Simulation summary

Compound, Case, Functional, Remark, Result
"elementary step SiHCl3* → SiHCl2* + Cl* on NiSi(111) (Ni/Si termination, CO precoverage 8.6 nm⁻²)", periodic surface cell of 1.16 square nanometres, optB88-vdW//rev-vdW-DF2, "the same calculation in rev-vdW-DF2 missed its lab check on clean surfaces' barriers; the surface itself rearranges; the barrier may be too high, as the path starts above the reactants' lowest state; the layer rearranges into a higher form than its reference, and a lower one may exist; further bonds break past the saddle", "intrinsic activation energy of the surface step, from the adsorbed reactant 2.47 eV"
HCOOH* → HCO* + OH* step on chd-precovered Ru(0001) (1.3 chd nm⁻²), "1.59 nm² cell, chd: 1,3-cyclohexadiene", optB88-vdW//rev-vdW-DF2, the same calculation in rev-vdW-DF2 missed its lab check on clean surfaces' barriers; the search may have missed a lower arrangement of the layer, "intrinsic activation energy of the surface step, from the adsorbed reactant 0.15 eV"
the reaction CH3CH2OH* → CH3CH2O* + H* on Rh(111) precovered with 1.9 (Cp) per nm², 1.57 nm² cell, r²SCAN+rVV10//rev-vdW-DF2, the same calculation in rev-vdW-DF2 missed its lab check on clean surfaces' barriers; the slab's lower magnetic state isn't used, "intrinsic activation energy of the surface step, from the adsorbed reactant 0.65 eV; reverse Ea relative to isolated adsorbed products 0.94 eV"
N2H4(ad) → 2 NH2(ad) on Mo(110) (PF3 precoverage: 3.6 nm⁻²), periodic surface cell of 1.12 square nanometres, r²SCAN+rVV10//rev-vdW-DF2, the same calculation in rev-vdW-DF2 missed its lab check on clean surfaces' barriers, "intrinsic activation energy of the surface step, from the adsorbed reactant 0.60 eV; reverse Ea relative to isolated adsorbed products 2.85 eV; transition-state energy relative to that on the clean surface, both referenced to the gas phase -0.45 eV"
CHCHCCHC(ads) → CHCHCCC(ads) + H(ads) on Al/Cu-terminated η2-CuAl(001) in the b < c < a axis setting, -, RPBE//rev-vdW-DF2, -, "intrinsic activation energy of the surface step, from the adsorbed reactant 1.55 eV"
reaction SiCl4* → SiCl3* + Cl* on Si-terminated Mo3Si(110) precovered with 4.4 Cl per nm², periodic surface cell of 1.35 square nanometres, r²SCAN+rVV10//rev-vdW-DF2, the same calculation in rev-vdW-DF2 missed its lab check on clean surfaces' barriers; DFT didn't follow the whole path, "intrinsic activation energy of the surface step, from the adsorbed reactant 0.31 eV; reverse Ea relative to isolated adsorbed products 1.55 eV"
reaction Ir(EtCp)(cod)* → Ir(cyclo[CCH2CH2CHCHCH2CH2CH])(EtCp)* + H* on Ir(211) precovered with 7.7 CO per nm², "1.82 nm² cell, cod: 1,5-cyclooctadiene", optB88-vdW//rev-vdW-DF2, "the same calculation in rev-vdW-DF2 missed its lab check on clean surfaces' barriers; the barrier may be too high, as the path starts above the reactants' lowest state", "intrinsic activation energy of the surface step, from the adsorbed reactant 1.81 eV"
reaction TaH2(NH2)Cp2* → TaH(NH2)Cp2* + H* on N-terminated ε-TaN(10-11), -, r²SCAN+rVV10//rev-vdW-DF2, "the same calculation in rev-vdW-DF2 missed its lab check; an H atom lies under the surface at this top, so a lower path may exist", "intrinsic activation energy of the surface step, from the adsorbed reactant 0.77 eV"
elementary reaction NH2* → NH* + H* on Si-terminated MoSi2(112) (tetragonal phase) at a preadsorbed Si coverage of 16.9 nm⁻², periodic surface cell of 1.24 square nanometres, r²SCAN+rVV10//rev-vdW-DF2, the same calculation in rev-vdW-DF2 missed its lab check on clean surfaces' barriers; the surface itself rearranges; the layer rearranges into a lower form than its reference; the layer has a lower arrangement that the search missed; counts from the reactant's rearranged layer, "intrinsic activation energy of the surface step, from the adsorbed reactant 1.32 eV"
the reaction AlH2I* → AlHI* + H* on Al-terminated D023-ZrAl3(110), -, optB88-vdW//rev-vdW-DF2, the same calculation in rev-vdW-DF2 missed its lab check, "intrinsic activation energy of the surface step, from the adsorbed reactant 0.38 eV; ETS − E(gas-phase reactant) -1.88 eV"
elementary step HfH(NH2)Cl* → HfHCl* + NH2* on HfN(100) with mixed Hf/N termination, -, rev-vdW-DF2, this method missed its lab check, "intrinsic activation energy of the surface step, from the adsorbed reactant 1.21 eV"
the reaction AlH(EtCp)* → AlH* + (EtCp)* on Al/Ru-terminated RuAl(110), -, rev-vdW-DF2, "this method missed its lab check; an adsorbate's ring lies on the surface, and has nearly left its metal", "intrinsic activation energy of the surface step, from the adsorbed reactant 0.56 eV"
splitting of chemisorbed AlClI3 into adsorbed AlI3 and a chlorine adatom on Al-terminated NiAl(100), -, RPBE//rev-vdW-DF2, an adsorbate has partly split, "intrinsic activation energy of the surface step, from the adsorbed reactant 0.18 eV"
the reaction CH2CH* → C2H2* + H* on Si/Ti-terminated C54-TiSi2(131) (axes a < b < c), -, rev-vdW-DF2, this method missed its lab check, "intrinsic activation energy of the surface step, from the adsorbed reactant 0.69 eV"
SiH4* → SiH3* + H* on the Si-terminated TaSi2(10-12) surface with 7.9 CH3O/nm² preadsorbed, periodic surface cell of 1.53 square nanometres, optB88-vdW//rev-vdW-DF2, "the same calculation in rev-vdW-DF2 missed its lab check on clean surfaces' barriers; the surface itself rearranges; the layer rearranges into a lower form than its reference; an adsorbed state may be short-lived; it may split as it lands; the layer has a lower arrangement that the search missed; counts from the reactant's rearranged layer; the top may be too high, as its layer is in a higher form than the reactant's; the search may have missed a lower arrangement of the layer; may include a further rebuilding of the surface", "intrinsic activation energy of the surface step, from the adsorbed reactant 0.52 eV"
CH3CHOH* dissociation to CH3COH* + H* at the (111) surface of platinum, -, optB88-vdW//rev-vdW-DF2, the same calculation in rev-vdW-DF2 missed its lab check, "intrinsic activation energy of the surface step, from the adsorbed reactant 0.54 eV"